Computed values

[GGA-PBEsol] BFO (BiFeO3) [R3m, #160]: length of lattice vector a = 5.437 Å, lattice constant c = 6.894 Å, crystal density = 8.831 g/cc, average nearest-neighbor distance = 1.989 Å [lab value: BiFeO3 (phase not stated): density = 8.38 g/cm³ (ceramic, X-ray density, nominal composition, minor impurity phases present, X-ray diffraction)]
[GGA-PBE] CoZrP2 [P4/nmm, #129], uniaxial strain ε = +3% along [001]: length of lattice vector a = 3.569 Å, lattice constant c = 9.180 Å, crystal density = 6.024 g/cc, average nearest-neighbor distance = 2.442 Å, minimum first-shell coordination distance d_min of P = 2.245 Å, first-shell P bond distance (max.) = 2.773 Å
[rev-vdW-DF2] Ca3SnI8 [P3m1, #156]: length of lattice vector a = 4.469 Å, lattice constant c = 27.94 Å, crystal density = 4.310 g/cc, average nearest-neighbor distance = 3.149 Å
[rev-vdW-DF2] Si4C3Ge [P63mc, #186]: length of lattice vector a = 3.048 Å, lattice constant c = 26.06 Å, crystal density = 3.501 g/cc, average nearest-neighbor distance = 1.958 Å
[GGA-PBEsol] Ga4Al2N3P3 [P3m1, #156], biaxial ε∥ = +2%, (0001) plane: length of lattice vector a = 3.550 Å, lattice constant c = 17.13 Å, crystal density = 4.156 g/cc, average nearest-neighbor distance = 2.073 Å, minimum first-shell coordination distance d_min of Al = 1.881 Å, first-shell Al bond distance (max.) = 2.098 Å
[rev-vdW-DF2] Ge2Ti2Te5 [P-3m1, #164], uniaxial strain ε = +1% along [11-20]: length of lattice vector a = 3.811 Å, lattice constant c = 18.48 Å, crystal density = 6.247 g/cc, average nearest-neighbor distance = 2.822 Å, minimum first-shell coordination distance d_min of Ge = 2.916 Å, first-shell Ge bond distance (max.) = 2.916 Å
[GGA-PBE] Ho2YCo2Si3 [Cmcm]: length of lattice vector a = 4.079 Å, unit cell dimension b = 10.40 Å, lattice constant c = 13.56 Å
[GGA-PBEsol] Sn3Ge4Si5 [P3m1, #156], biaxial ε∥ = -1%, (0001) plane: length of lattice vector a = 4.034 Å, lattice constant c = 20.33 Å, crystal density = 4.562 g/cc, average nearest-neighbor distance = 2.453 Å, minimum first-shell coordination distance d_min of Si = 2.368 Å, first-shell Si bond distance (max.) = 2.523 Å